Computed values

reaction NiCp(NO)(g) + Si2H6(g) → NiSi2(s) + 1/3 CpH(g) + 2/3 C2H2(g) + HCN(g) + CO(g) + 10/3 H2(g) by RPBE//rev-vdW-DF2 (remark: this method missed its lab check, putting depositions too far uphill) => electronic reaction energy ΔE_r 0.44 eV, free energy of reaction, ΔG_r, at 200 °C and a partial pressure of 1 bar for each gas -2.60 eV, free energy of reaction, ΔG_r, at 300 °C and a partial pressure of 1 bar for each gas -3.15 eV, free energy of reaction, ΔG_r, at 400 °C and a partial pressure of 1 bar for each gas -3.72 eV
bare Si(001)-2×1 surface, reaction BH3(g) → BH2* + H* (dissociative adsorption) at the two atoms of one dimer (bare Ge and bare Ge), lateral cell area of 2.36 nm² by r2SCAN+rVV10 (remark: not checked against measurements) => binding energy before reaction (negative if bound) -1.52 eV, energy change on going from the separated reactants to the product -1.54 eV
reaction iPr-amd* → CH3CH(CH2)NC(CH3)NCH(CH3)CH3* + H* on Co(0001), iPr-amd: N,N'-diisopropylacetamidinate by rev-vdW-DF2 (remark: not checked against measurements) => energy change of the surface reaction, each species adsorbed on its own -0.18 eV
a-InZnO (In:Zn = 1:3), O atom (bonded to 1 In and 3 Zn; 3.40 Å from the defect) at an O vacancy holding two H (charge +2; as one H on metal and a hydroxyl; the missing O was bonded to 3 In and 1 Zn; nearest metals Zn at 2.1 Å, In at 2.1 Å, In at 2.2 Å, In at 2.7 Å and Zn at 2.8 Å) by DFT-r2SCAN (remark: such values missed their lab check; a learned potential made the glass) => oxygen-17 quadrupolar coupling C_Q -1.46 MHz, η_Q 0.47
CuAl₂ in I4/mcm, randomly located copper vacancy defects (V_Cu), c = 6.2/100 per lattice site, or 19% relative to Cu sites only by DFT-PBEsol => crystallographic density D_x 4.15 g/cm^3, volume change relative to the perfect crystal with the same number of lattice sites (uncertainty at least 0.5 percentage points) -2.6 %
F_S in free-standing monolayer GaS by r2SCAN+rVV10 (remark: not checked against measurements) => charge-neutral formation energy with respect to F₂ gas and α-sulfur -0.67 eV
gas-phase dissociative ionization e⁻ + SiF(NMe2)2 → Si(NMe2)2 + F⁺ + 2 e⁻ by PBE0-D3(BJ)//ωB97X-D3(BJ) (remark: not checked against measurements) => thermochemical threshold at 0 K 22.10 eV
hydroxylated monoclinic HfO₂(1̄11) with 2.3 terminal and 2.3 bridging OH/nm², reaction O-H* + HfCp(NMe2)3 → O-Hf(NMe2)3* + CpH (first ligand exchange), lateral cell area of 1.31 nm² by transition-state theory on ωB97M-V//r2SCAN+rVV10 (remark: r2SCAN+rVV10 missed its lab check on barriers; a higher saddle may lie on the way; a lower path may exist) => lg(k/s⁻¹), adsorbed state → TS, at 100 °C 2.8, lg(k/s⁻¹), adsorbed state → TS, at 200 °C 4.9, lg(k/s⁻¹), adsorbed state → TS, at 300 °C 6.3, lg(k/s⁻¹), adsorbed state → TS, at 400 °C 7.2